Calculated properties

When GaAl3N4 [No. 115] is calculated with r²SCAN (remark: without LO-TO splitting), the highest optical phonon frequency at Γ is 839 cm⁻¹.
When SmHfSi [No. 139] (under 3 GPa) is calculated with GGA-PBE, the mean atomic volume is 22.9 A^3/atom.
We ran GGA-PBE on Ni2CuSn [No. 225] (remark: doubtful: it includes the strain energy of another functional's geometry) and found that its enthalpy of formation is -0.12 eV/atom.
When AlGaAs2 [No. 6] is calculated with DFT-LDA, the mean atomic volume is 22.3 A^3/atom.